Computed values

- Ca₂Pd₂Sn in C2/c: DFT (r2SCAN) plasma energy in r2SCAN 3.46 eV, resistivity at 300 K of a square wire 8 nm wide in r2SCAN 42.5 μΩ cm, phonon-limited resistivity at 77 K by Ziman's formula in r2SCAN 8.12 μΩ cm, Drude lifetime of the electrons at 300 K in r2SCAN 9.7 fs, rise of the phonon-limited resistivity with temperature at 300 K in r2SCAN 0.349 % per K, ratio of the highest to the lowest resistivity by direction 3.02
- Sc₂SnTe in R3̄m: the bands' velocities (r2SCAN, with PBEsol's spin-orbit correction) plasma energy in r2SCAN 2.41 eV